Computed values

wurtzite-type ZnO with sodium substituted on 8.33% and yttrium on 8.33% of the cation sites, σ = 0, single SQS configuration, Zn$_{40}$Na$_4$Y$_4$O$_{48}$ / DFT-PBEsol (remark: not checked against measurements) / ε$_⊥$(0) relative to c at fixed strain 9.94 / static dielectric constant along c at fixed strain 12.26
wurtzite AlN with In on 8.33% of the cation sites, stress-free, one quasi-random Al44In4N48 cell / DFT-r2SCAN / ε$_⊥$(0) relative to c at fixed strain 8.10 / static dielectric constant along c at fixed strain 9.50